| Crystal | Space group | Case | Theory | Remark | Result |
|---|---|---|---|---|---|
| first-order saddle point on the gas-phase ligand-exchange pathway from TaCl$_5$ + GeH$_4$ to TaHCl$_4$ + GeH$_3$Cl | - | on the singlet surface | ωB97X-D3(BJ) | - | unsigned imaginary frequency ν$_i$ 260 cm^-1; d(Ta–Ge) of the additional bond between the reactants 3.29 Å; order of the additional tantalum-germanium bond between the two reacting species from Mayer analysis 0.17; sum of Hirshfeld charges on the atoms of the first reactant -0.10 e |
| AlN(10$\bar{1}$0) slab with a single H adsorbed on every top-layer N and a single NH$_2$ on every top-layer Al | - | band of the wag of NH2 bonded to Al (mixed with the bend of NH bonded to Al and Mo; the lower in wavenumber of 2 such; one mode per cell) at the reacting site after the step N-H* + MoO2Cl2 → N-MoO2Cl* + HCl, computational cell 0.9 nm² in area | DFT (PBEsol) | not checked against measurements; the product may have lower forms; less sure, as it couples to atoms that were held | infrared intensity per cell for polarization perpendicular to the surface 0.1 km/mol |
| two α-In$_2$Se$_3$-type Al$_2$Se$_3$ layers, the upper one fourfold side down and the lower one fourfold side up, sliding from AcBbA BcCaB to AcBbA CaAbC stacking | - | stacking listed bottom to top, anions in uppercase | optB86b-vdW | not checked against measurements | lattice constant (fixed at the monolayer value) 3.761 Å; change in the potential step ΔV = V(vacuum above) − V(vacuum below) -8.4 mV; 2D ferroelectric polarization (half the magnitude of the out-of-plane dipole change per area on switching) 0.037 pC/m; 2D elastic coefficient C11 for an individual layer 99.7 N/m; 2D elastic coefficient C12 for an individual layer 30.5 N/m |
| h-BN | P63/mmc | B on N's site next to N on B's site, at the measured lattice, charge 0, atom: B with 2 N at 1.34 to 1.44 Å and 1 B at 1.67 Å, 1.1 Å from the defect | HSE06 ΔSCF on r2SCAN geometries | such values missed their lab check, which had only other elements | B 1s binding energy shift with respect to the pristine bulk -1.72 eV |
| monoclinic ZrO2 | P21/c | Cl on O's site next to Hf on Zr's site, charge 0, spin 1/2, on the O site with 3 Zr at a mean 2.09 Å, about C1 symmetry, nucleus: Zr with 7 O at 2.06 to 2.29 Å, 5.58 Å from the atom with the most spin | hybrid DFT (HSE06) | - | net spin within the atom's Voronoi cell 0.004 electrons; s contribution to the site's PAW-sphere spin magnetisation 0.001 electrons; integrated d spin density inside the atomic PAW sphere 0.003 electrons |
| Au at the coincidence interface of Cu(111) with Ta-terminated trigonal Ta2N(0001) | - | substituting for Cu 3.2 Å from the interface plane, one solute atom per 0.72 nm², matched at 13:9 surface cells, rotated by 13.9°, Ta2N strained by -1.2% and -1.2% | DFT (r2SCAN) | not checked against measurements; an idealized interface, with no sites tried inside the Ta2N | solute segregation energy, referenced to a substitutional site in bulk Cu (negative values favour segregation) -0.10 eV |
| bare GaAs(110) surface | - | reaction H2O(g) → OH* + H* (dissociative adsorption; OH goes to the Ga atom and H to the As atom) at two bonded surface atoms (bare Ga and bare As), slab model with a 1.35 nm² lateral cell | r2SCAN+rVV10 | not checked against measurements | energy of adsorption before reaction, with negative values for bound states -0.97 eV; E(product) − E(separated reactants) -0.06 eV; reaction energy at the most stable site found, from separated reactants to product -0.54 eV |
| a rearranged form of hydroxylated tetragonal SrTiO3(001), SrO-ended, with OH that bridge two Sr and lattice OH, after replacing 0.8 OH per nm² by Cl | - | 1.21 nm² cell | r2SCAN+rVV10 | - | number of back bonds broken in the simulation cell 0 |
| the sublimation 2 Zn(C4H7)2(s) → Zn2C16H28(g) (C4H7 has SMILES [CH-]=C(C)C) | - | chain structure, space group P21, 16 formula units per primitive cell | PBE0-D4//rev-vdW-DF2 | the same calculation in rev-vdW-DF2 missed its lab check on differences between like compounds | E$_{sub}$ (no ZPE or thermal corrections) 140.9 kJ mol⁻¹; enthalpy of sublimation at 298 K, estimated as the static sublimation energy minus 2RT 135.9 kJ mol⁻¹ |
| α-cristobalite SiO$_2$(101) surface with 4.9 single silanol groups per nm² | - | band of the O-H stretch of weakly hydrogen-bonded OH bonded to Si (the lower in wavenumber of 2 such; 2 modes per cell) at the reacting site before the step O-H* + MoCl5 → O-MoCl4* + HCl, computational cell 1.6 nm² in area | r2SCAN+rVV10 | not checked against measurements | infrared intensity per cell for polarization perpendicular to the surface 37 km/mol |
| GaSb (F-43m) with S on 6.25% of the Sb sites (1.1×10²¹ cm⁻³) | - | periodic array of neutral dopants, at the undoped r2SCAN+rVV10 lattice, no spin-orbit coupling | DFT (r2SCAN) | not checked against measurements | doping-induced valence band edge shift (aligned at the host cores) -0.160 eV; band-unfolding weight of the VBM state 91 %; S character at the top of the valence band 2.0 %; ΔE$_C$ on doping (host-core aligned) -0.474 eV; unfolded spectral weight of the conduction band minimum 81 %; S contribution to the conduction band minimum 4.5 % |
| amorphous oxide of Ga and Zn in the atomic ratio 2:1 | - | Ga atom (bonded to 5 O at 1.87 to 2.04 Å), defect-free, melt-quenched sample 5 | LAK on r2SCAN geometries | such values missed their lab check; a learned potential made the glass | gallium-71 quadrupolar coupling C_Q 15.9 MHz |